First-principles data

Task: estimate the SOGGA result for In2Al4As5P (space group P3m1).
Answer: average electron effective mass 0.16 m_0